First-principles data

formula	symmetry	case	theory	remark	¹⁷⁷Hf isotropic hyperfine parameter a_iso [MHz]	dipolar ¹⁷⁷Hf hyperfine coupling constant T (A∥ = a_iso + 2T) [MHz]
HfO2	Pca21	Ti on Hf's site next to interstitial H, charge 0, spin 1/2, about C1 symmetry, nucleus: Hf with 7 O at 2.03 to 2.23 Å, 3.89 Å from the atom with the most spin	DD-PBE0 on HSE06 geometries	hardly checked against measurements for such a metal; the electron may be partly the host's own; the isotropic part lacks core polarization	4.14	0.31